DFT results

compound; symmetry; case; method; strain at the best simple match to rutile TiO2(110) [%]; smallest cell that fits rutile TiO2(110) within 2% [Å²]
AlMoO4; Cmmm; substrate: TiO2(110); r2SCAN+U; 1; 19